First-principles data

ordered Mg0.25Cd0.25Zn0.5Te (P-4m2, tetragonal), neutral point defect Cd_Te (next to 2 Cd and 2 Zn), 32-atom cell, from the pure elements; PET-OMat-S (machine-learned potential); formation energy 2.8 eV
WSiC2 (P3m1, trigonal), point defect Fe_W, 25% Fe; PBE; DOS near EF (about ±0.4 eV) 0.337 states/eV per atom; spin polarization P close to the Fermi level -10.79 %; cell spin magnetic moment 1.798 Bohr magnetons; largest atomic spin magnetic moment 1.862 Bohr magnetons
GaAl2B3N6 (Cm), neutral Al vacancy (4-fold site), 36-atom cell, from the pure elements; r²SCAN+D4 (remark: doubtful: it includes the strain energy of another functional's geometry); formation energy 6.1 eV
ordered Ta0.4Nb0.6N (P-6m2, hexagonal), point defect Hf_Ta, 1 in 8; PBE; substitution energy E_sub -0.2 eV